{"compound": "trigonal Sr3Ga2ZrO8", "space_group": "P-3m1, No. 164", "method": "r2SCAN meta-GGA", "formation energy [eV per atom]": -2.9}
{"compound": "Ba4RhRe2O12", "space_group": "R3m", "method": "r2SCAN meta-GGA", "formation energy [eV per atom]": -2.4}
{"compound": "trigonal Ac3Mg2TcO9", "space_group": "P-3m1, No. 164", "method": "r2SCAN meta-GGA", "formation energy [eV per atom]": -3.1}
{"compound": "monoclinic Sr8Mg2Zn", "space_group": "C2/m, No. 12", "method": "r2SCAN meta-GGA", "formation energy [eV per atom]": 0.0}
{"compound": "rhombohedral Rb3Y3PuSe8", "space_group": "R-3m, No. 166", "method": "r2SCAN+rVV10", "formation energy [eV per atom]": -1.9}
{"compound": "Pd2Ge", "space_group": "Pnma", "method": "r2SCAN meta-GGA", "formation energy [eV per atom]": -0.5}
{"compound": "orthorhombic CaCu2", "space_group": "Imma, No. 74", "method": "r2SCAN meta-GGA", "formation energy [eV per atom]": -0.1}
{"compound": "tetragonal AlAsS4", "space_group": "P-42c, No. 112", "method": "r2SCAN+rVV10", "formation energy [eV per atom]": -0.5}
{"compound": "hexagonal ScRh6Sb4", "space_group": "P-6m2, No. 187", "method": "r2SCAN meta-GGA", "formation energy [eV per atom]": -0.6}
{"compound": "cubic Fr2IrCl6", "space_group": "Fm-3m, No. 225", "method": "r2SCAN+rVV10", "formation energy [eV per atom]": -1.5}
{"compound": "Cu3Nb2O8", "space_group": "P-1", "method": "r2SCAN+U", "formation energy [eV per atom]": -1.9}
{"compound": "rhombohedral Cs2Pt(IO3)6", "space_group": "R-3, No. 148", "method": "r2SCAN meta-GGA", "formation energy [eV per atom]": -0.6}